Calculated properties

Task: estimate the PET-OMat-S (machine-learned potential) result for Al4 La2 Si3 Sn1 (Amm2) (remark: doubtful: it relaxed to a cell whose proportions differ from the given one's by over 8%).
Answer: volume 21.0 Å³/atom

Task: estimate the r²SCAN result for C1 N3 Nb3 Zr1 (P3m1).
Answer: volume 11.1 Å³/atom

Q: What does r²SCAN give for Cr2 Ti1 V5 (I4/mmm)?
A: The volume is 13.1 Å³/atom.

Q: What does r²SCAN give for Al8 Ni1 Ta2 Ti1 (Fmmm)?
A: The volume is 15.3 Å³/atom.